Simulation summary

HSE gives N on O's site next to interstitial F in alpha-quartz SiO2 (P3221) (charge -1, spin 1/2, about C1 symmetry, nucleus: N with 2 Si at 1.69 to 1.73 Å, part of the defect and with the most spin) a principal component of A(¹⁴N) with the smallest absolute value of -11.8 MHz, a ¹⁴N principal hyperfine coupling constant (middle by magnitude) of -12.9 MHz, a principal ¹⁴N hyperfine coupling constant of largest magnitude of 108 MHz and a core-polarization contribution to the ¹⁴N isotropic hyperfine coupling constant of -39.7 MHz.
HSE gives Ge(Si)-H(i) in beta-trisilicon tetranitride (charge 0, spin 1/2, about Cs symmetry, nucleus: N with 3 Si at 1.74 Å, 3.61 Å from the atom with the most spin) (remark: this charge is never the stable one) a principal component of A(¹⁴N) with the smallest absolute value of 0.83 MHz, a ¹⁴N principal hyperfine coupling constant (middle by magnitude) of 0.85 MHz, a principal ¹⁴N hyperfine coupling constant of largest magnitude of 3.73 MHz and a core-polarization contribution to the ¹⁴N isotropic hyperfine coupling constant of -0.82 MHz.